Simulation summary

## orthorhombic Ca4Pd3Au (Pmm2, No. 25)
r2SCAN results
stiffness matrix element C44: 31.7 GPa
stiffness matrix element C55: 19.5 GPa
stiffness matrix element C66: 32.3 GPa